{"compound": "ScPdGa", "space_group": "Pnma", "system": "(001) surface, 11.2 Å film", "method": "DFT (LDA)", "remark": "doubtful: it includes the strain energy of another functional's geometry", "E_surf [J m⁻²]": 2.13}
{"compound": "MnSc₂Mg", "space_group": "P4/mmm", "system": "(110) slab, d_slab = 4.5 Å", "method": "MACE-MPA-0 (machine-learned potential)", "E_surf [J m⁻²]": 0.98}